* WMoTe4 (P-3m1): rev-vdW-DF2 mean electron mass 0.49 electron masses